Computed values

Within DFT-PBEsol, Pt3 Sn4 in C2/m, monoclinic is found to have a transverse sound velocity vt of the polycrystalline aggregate of 1.772 km/s and a θD from the mean sound velocity of 216.8 K. Within MACE-MPA-0 (machine-learned potential), P4 Sc1 Y4 Zr3 in C2/m, monoclinic is found to have a transverse sound velocity vt of the polycrystalline aggregate of 3.150 km/s and a θD from the mean sound velocity of 380.1 K. Mg1 S1 Se1 Te2 Zn3 in Pmm2, orthorhombic was studied in PET-OMAD-S (machine-learned potential), where its transverse sound velocity vt of the polycrystalline aggregate equals 2.113 km/s and its θD from the mean sound velocity equals 240.0 K. Cu2 S2 Se2 Sn1 Zn1 in Pmn21, orthorhombic was studied in PET-MAD-S 1.6+D3(BJ) (machine-learned potential), where its transverse sound velocity vt of the polycrystalline aggregate equals 2.232 km/s and its θD from the mean sound velocity equals 269.8 K. Within DFT-PBEsol, Hf1 Mg2 N4 Ti1 in P2/m, monoclinic is found to have a transverse sound velocity vt of the polycrystalline aggregate of 4.778 km/s and a θD from the mean sound velocity of 718.7 K. Within DFT-r2SCAN, Mg3 Se1 Te3 Zn1 in Cm, monoclinic is found to have a transverse sound velocity vt of the polycrystalline aggregate of 2.016 km/s and a θD from the mean sound velocity of 215.2 K. Within DFT-PBEsol, B1 Cu1 Pt2 in Imma, orthorhombic is found to have a transverse sound velocity vt of the polycrystalline aggregate of 1.468 km/s and a θD from the mean sound velocity of 214.1 K. Al4PAs2Sb in I-4 was studied in DFT-PBEsol, where its transverse sound velocity vt of the polycrystalline aggregate equals 3.229 km/s and its θD from the mean sound velocity equals 372.5 K. CuAgCdSnS4 in I-4 was studied in MACE-MPA-0 (machine-learned potential), where its transverse sound velocity vt of the polycrystalline aggregate equals 1.906 km/s and its θD from the mean sound velocity equals 223.2 K. Within DFT-PBEsol, ZnTa2O6 in C2 is found to have a transverse sound velocity vt of the polycrystalline aggregate of 2.630 km/s and a θD from the mean sound velocity of 377.8 K. Within DFT-PBEsol, yttrium niobate in Cmmm, orthorhombic is found to have a transverse sound velocity vt of the polycrystalline aggregate of 3.850 km/s and a θD from the mean sound velocity of 544.2 K. Rb2CuAuO4 in Amm2 was studied in DFT-PBEsol, where its transverse sound velocity vt of the polycrystalline aggregate equals 1.673 km/s and its θD from the mean sound velocity equals 203.6 K.